DFT results

ωB97X-D3(BJ) run on gaseous GeMe2(NH2)2⁺, doublet, cation of: diaminodimethylgermane finished: vibrational zero-point energy = 3.407 eV
ωB97X-D3(BJ) run on gaseous CuH(vtms), name: hydrido(vinyltrimethylsilane)copper finished: vibrational zero-point energy = 4.400 eV
ωB97X-D3(BJ) run on gaseous IrBr3⁻, doublet, anion of: iridium tribromide (remark: a ground state's spin is unsure) finished: vibrational zero-point energy = 0.059 eV
ωB97X-D3(BJ) run on gaseous PtMe(cod), name: (1,5-cyclooctadiene)(methyl)platinum finished: vibrational zero-point energy = 5.977 eV
ωB97X-D3(BJ) run on gaseous PdO(OH)⁻, triplet, anion of: hydroxooxopalladium finished: vibrational zero-point energy = 0.375 eV
ωB97X-D3(BJ) run on gaseous MgCl(NMe2)⁺, doublet, cation of: chloro(dimethylamido)magnesium finished: vibrational zero-point energy = 2.225 eV
ωB97X-D3(BJ) run on gaseous SiCl3(Me-amd)⁺, doublet, cation of: trichloro(N,N'-dimethylacetamidinato)silane finished: vibrational zero-point energy = 3.739 eV
ωB97X-D3(BJ) run on gaseous MoMeF3, name: trifluoro(methyl)molybdenum finished: vibrational zero-point energy = 1.139 eV, lowest harmonic frequency = 112 cm^-1, highest harmonic frequency = 3138 cm^-1